Calculated properties

Within HSE06, H interstitial near SiO₂ on polar-face 4H-SiC (4.7 Å into the 4H-SiC from interface 2, the C face, (000-1), of 4H-SiC against SiO2, bonded to 1 C + 1 Si at charge +1, bonded to 3 Si at charge -1) (remark: one site in one model; shallow levels aren't counted) is found to have a stable charge state q at EF = EV (4H-SiC) of 1 e and an equilibrium charge state at EF = EC in 4H-SiC of -1 e.
an interstitial H defect in the near-interface region of an Al₂O₃/4H-SiC(0001) stack (3.7 Å into the amorphous Al2O3 from interface 1, the Si face, (0001), of 4H-SiC against Al2O3, bonded to 1 O at charge +1, bonded to 2 Al at charge -1) was studied in HISS (remark: one site in one model; shallow levels aren't counted; its depth differs with its charge), where its stable charge state q at EF = EV (4H-SiC) equals 1 e and its equilibrium charge state at EF = EC in 4H-SiC equals -1 e.